Crystal & Space group & System & Theory & Work function [eV] \\
\hline
BCo$_5$Ge$_2$ (111) & I4/mcm & - & r²SCAN & 4.52 \\
Fe$_2$Pd (311) & Fd$\bar{3}$m & - & r²SCAN & 4.29 \\
Al$_4$NiZn (103) & P4/mmm & NM calculation & r²SCAN & 4.15 \\
beta1-Ni$_3$Si (111) & - & NM calculation & r²SCAN & 5.08 \\
N$_4$ScYZr$_2$ (01$\bar{1}$8) & R$\bar{3}$m & - & r²SCAN & 1.80 \\
DyAlB4 & Pbam & (041) surface & r²SCAN & 3.96 \\
Mg$_{11}$Tm$_3$ (130) & Immm & - & r²SCAN & 3.77 \\
Hf2TiIr3Zn3 & Cmcm & (010) surface & r²SCAN & 4.14 \\
ErGa$_5$Pt (101) & P4/mmm & - & r²SCAN & 3.74 \\
Zr8N7 & C2/m & (221) surface & r²SCAN & 2.45 \\
Fe3Pt & Immm & (010) surface & r²SCAN & 4.86 \\
MgZn2-type Tc$_2$Y (0001) & - & - & r²SCAN & 2.69 \\
La$_6$O$_{26}$Sr$_{21}$ (210) & Fm$\bar{3}$m & - & r²SCAN & 2.67 \\
GeNbRh (210) & Pnma & - & r2SCAN+rVV10 & 4.67 \\
La$_2$LiMg$_3$ (01$\bar{1}$2) & R$\bar{3}$m & - & r²SCAN & 2.99 \\
Be$_6$Fe$_8$OsSi$_9$ (010) & Cmmm & NM calculation & r²SCAN & 4.77 \\